First-principles data

Q: What does r²SCAN give for an In atom (bonded to 5 O; to 6 O without the defect; 2.39 Å from the defect) at an O vacancy (charge +2; the missing O was bonded to 3 In; nearest metals In at 2.3 Å, In at 2.3 Å, In at 2.4 Å, Zn at 3.1 Å and In at 3.6 Å) in amorphous In-Zn oxide (In:Zn = 2:1) (remark: not checked against measurements; a learned potential made the glass; without the cell's charged background, about 0.2 eV higher per unit of positive charge; with the core hole its sign may differ)?
A: The initial-state In 1s core-level binding energy shift relative to the In average in the defect-free film is 0.27 eV and the In 1s binding energy shift in the initial-state approximation, relative to the same atom without the defect is 0.49 eV.

Q: What does r²SCAN give for an In atom (bonded to 6 O; 3.47 Å from the defect) at an O vacancy holding two H (charge +2; as one H on metal and a hydroxyl; the missing O was bonded to 1 In and 2 Ga; nearest metals Ga at 1.8 Å, Ga at 2.0 Å, In at 2.6 Å, In at 3.3 Å and In at 3.3 Å) in amorphous In-Ga-O with In:Ga = 2:1 (remark: not checked against measurements; a learned potential made the glass; includes a lasting rearrangement of the glass; without the cell's charged background, about 0.2 eV higher per unit of positive charge; with the core hole its sign may differ)?
A: The initial-state In 1s core-level binding energy shift relative to the In average in the defect-free film is 0.06 eV and the In 1s binding energy shift in the initial-state approximation, relative to the same atom without the defect is 0.17 eV.

Q: What does r²SCAN give for an In atom (bonded to 5 O and 1 H; to 6 O without the defect; 2.32 Å from the defect) at an O vacancy holding two H (charge 0; as two H on metals; the missing O was bonded to 3 In; nearest metals In at 2.0 Å, In at 2.3 Å, In at 2.5 Å, Zn at 2.9 Å and In at 3.4 Å) in amorphous In-Zn-O with In:Zn = 5:1 (remark: not checked against measurements; a learned potential made the glass; with the core hole its sign may differ)?
A: The initial-state In 1s core-level binding energy shift relative to the In average in the defect-free film is -0.05 eV and the In 1s binding energy shift in the initial-state approximation, relative to the same atom without the defect is 0.50 eV.

Task: estimate the r²SCAN result for an In atom (bonded to 5 O; 2.81 Å from the defect) at interstitial H (charge -1; as a hydroxyl; nearest metals Zn at 2.3 Å, In at 2.5 Å, Zn at 2.6 Å, In at 2.8 Å and In at 2.8 Å) in amorphous In-Ga-Zn oxide (In:Ga:Zn = 2:1:3) (remark: not checked against measurements; a learned potential made the glass; it may ionize in a larger cell; metals trap two of the electrons, and in HSE06 such forms are almost never as stable as charge +1; without the cell's charged background, about 0.2 eV higher per unit of positive charge; with the core hole its sign may differ).
Answer: initial-state In 1s core-level binding energy shift relative to the In average in the defect-free film 0.25 eV and In 1s binding energy shift in the initial-state approximation, relative to the same atom without the defect 0.14 eV

Task: estimate the r²SCAN result for an In atom (bonded to 6 O; 3.69 Å from the defect) at an O vacancy holding two H (charge 0; as two H on metals; the missing O was bonded to 2 In and 2 Zn; nearest metals In at 2.1 Å, Zn at 2.2 Å, Zn at 2.4 Å, In at 2.8 Å and Zn at 3.0 Å) in amorphous In-Zn-O with In:Zn = 1:2 (remark: not checked against measurements; a learned potential made the glass; includes a lasting rearrangement of the glass; with the core hole its sign may differ).
Answer: initial-state In 1s core-level binding energy shift relative to the In average in the defect-free film 0.01 eV and In 1s binding energy shift in the initial-state approximation, relative to the same atom without the defect 0.07 eV

Task: estimate the r²SCAN result for an In atom (bonded to 6 O; 3.47 Å from the defect) at an O vacancy holding one H (charge -1; as H on metal; the missing O was bonded to 1 In and 2 Ga; nearest metals Ga at 2.0 Å, Ga at 2.2 Å, In at 2.3 Å, In at 2.8 Å and In at 3.5 Å) in amorphous In-Ga-O with In:Ga = 1:1 (remark: not checked against measurements; a learned potential made the glass; metals trap two of the electrons, and in HSE06 such forms are almost never as stable as charge +1; includes a lasting rearrangement of the glass; without the cell's charged background, about 0.2 eV higher per unit of positive charge; with the core hole its sign may differ).
Answer: initial-state In 1s core-level binding energy shift relative to the In average in the defect-free film -0.79 eV and In 1s binding energy shift in the initial-state approximation, relative to the same atom without the defect -0.18 eV